r2SCAN meta-GGA run on LiBeGa3As4 (I222, no. 23) finished: shear modulus of elasticity = 52 GPa, tensile modulus = 125 GPa